Computed values

PET-OMAD-S (machine-learned potential) predicts that K3NbO8 (I-42m) (ε_biax = +2% in the (110) plane) has an E(ε) − E(0) of 1.158 meV/atom and a mean in-plane stress (negative in compression) of 0.630 GPa.
SevenNet-l3i5 (machine-learned potential) predicts that HfWN2 (P-6) (+0.8% biaxial strain in the (0001) plane) has an E(ε) − E(0) of 1.535 meV/atom and a mean in-plane stress (negative in compression) of 2.525 GPa.
r2SCAN+rVV10 predicts that TaReS4 (P-6m2) (at 1 GPa) has an average volume per atom of 18 Å3/atom.
DFT-PBEsol predicts that PbHgSSe (P4/mmm) (same cell size and shape as PbCdSSe) has a calculated bandgap energy of 0.0 eV.
PET-OMat-S (machine-learned potential) gives ordered In0.5Ga1.5SbN3 (P31m) an elastic stiffness constant C44 of 0.99 GPa and a Poisson's ratio (Voigt–Reuss–Hill average) of 0.394.
DFT-PBEsol predicts that MoNi2Cu (Fm-3m) has a calculated density of 9.669 g/cm^3, an average nearest-neighbor distance of 2.490 Å, a cell parameter a of 5.751 Å and an average Mo-site bond length (8 nearest neighbors) of 2.490 Å.
PBE+D3(BJ) gives FeTaS4 (P-6m2) (ε_biax = -3% in the (0001) plane) an out-of-plane strain ε_⊥ for the (0001) orientation of 1.394 %.
DFT-r2SCAN predicts that Fe4As (Pm-3m) has a magnetic moment of 2.3 μB per atom.
PET-OMat-S (machine-learned potential) gives ordered Ta0.5Nb0.5C (Cm) an average volume per atom of 11 Å3/atom.
DFT-PBE predicts that Zr3Co2Ga6 (Pmmn) has an average volume per atom of 16 Å3/atom.
PET-OMAD-S (machine-learned potential) gives Cd2AsCl (R-3m) an average volume per atom of 23 Å3/atom.
SevenNet-0 (machine-learned potential) predicts that Tl2RbBiI6 (Fm-3m) (same cell size and shape as Cs2RbBiI6) has a lowest q = 0 optical phonon frequency ν_opt (minus sign if imaginary) of -26.06 cm-1.
DFT-r2SCAN gives ordered MgHf0.5Ti0.5O3 (P4/mmm) (remark: doubtful) a hole eff. mass (directional harmonic avg.) of 1.585 m₀.
DFT-r2SCAN gives ordered GaP0.25As0.5Sb0.25 (Pmm2) a lowest q = 0 optical phonon frequency ν_opt (minus sign if imaginary) of 62.93 cm-1.
PBE+U predicts that Ag2TlCrF6 (P4/mnc) has a magnetic moment of 0.3 μB per atom.
rev-vdW-DF2 predicts that ZrPtS4 (P2/m) (ε_biax = -1% in the (100) plane) has an average volume per atom of 20 Å3/atom.